Calculations on cubic CrFe$_{4}$Ni [F$\bar{4}$3m, cubic] with GGA-PBEsol (remark: doubtful) yield a DOS near E$_{F}$ (about ±0.2 eV) of 0.821 states/eV per atom, a spin polarization around the Fermi energy of -21.24 %, an arithmetic mean of the Voigt and Reuss shear moduli of 121.1 GPa, an E$_{VRH}$ of 300.3 GPa, a c$_{11}$ of 325.8 GPa and a c$_{12}$ of 125.1 GPa.